Calculated properties

According to PBE+D3(BJ), Li3Ag (Fm-3m) (+2.4% biaxial strain in the (001) plane) has an atomic volume of 15 Å3/atom. According to DFT-LDA, Pt$_2$NiCd intermetallic (C2/m, #12) (-0.5% equibiaxial strain in (010)) has an atomic volume of 14 Å3/atom. According to optB86b-vdW, Ge$_2$SiC (P$\bar{4}$m2, #115) (+1% equibiaxial strain in (100)) has an atomic volume of 17 Å3/atom. According to GGA-PBE, the indium gallium arsenide InGa$_2$As$_3$ (Imm2, #44) has an atomic volume of 26 Å3/atom. At the DFT-LDA level, Ge$_2$Ga$_2$Se$_5$ (P$\bar{3}$m1, #164) shows an atomic volume of 21 Å3/atom. At the RPBE level, Zn2TeSe (P-4m2) (-1% biaxial strain in the (100) plane) shows an atomic volume of 28 Å3/atom. At the GGA-PBE level, WGeSi2O8 (P3) shows an atomic volume of 19 Å3/atom. According to PET-OMat-S (machine-learned potential), Rh$_5$Ni intermetallic (P$\bar{6}$m2, #187) has an atomic volume of 14 Å3/atom. At the PET-OMat-S (machine-learned potential) level, the niobium vanadium tungsten silicide NbV$_2$WSi$_8$ (Pmmm, #47) (under an applied pressure of 4 GPa) shows an atomic volume of 13 Å3/atom. At the DFT-LDA level, the platinum zinc silicide PtZnSi$_2$ (P$\bar{3}$m1, #164) shows an atomic volume of 16 Å3/atom. According to PET-OMAD-S+D3(BJ) (machine-learned potential), SbScSe$_2$Te (R3m, #160) has an atomic volume of 25 Å3/atom. At the GGA-PBEsol level, Nb4AsP3 (C2) (+1.5% biaxial strain in the (010) plane) shows an atomic volume of 16 Å3/atom.